Calculations on Ruddlesden-Popper-type Sr₅Ti₄O₁₃ in which Sr is partly replaced by La and Na (2 and 2, respectively, per 2 formula units) (most stable arrangement identified, P1 cell fully relaxed at 0 GPa) with r2SCAN+rVV10 (remark: not checked against measurements; its symmetry isn't settled) yield a mean bond length of Ti of 1.938 Å, a shortest bond of Ti of 1.766 Å, an effective coordination number of Ti of 5.7, a largest displacement of Ti from its ideal site of 0.25 Å and a largest displacement of O from its ideal site of 0.38 Å.